Compound & Space group & System & Theory & Maximum long-time d-shell magnetic moment in the paramagnetic phase [Bohr magnetons] & Highest instantaneous on-site magnetic moment of the d electrons [Bohr magnetons] & Quasiparticle mass enhancement \\
\hline
B19 PtTi & - & +3% [001] uniaxial strain & PBEsol+DMFT & 0.219 & 1.615 & 1.202 \\
Ni9CdIn2 & P-3m1 & - & PBEsol+DMFT & 0.261 & 0.998 & 2.036 \\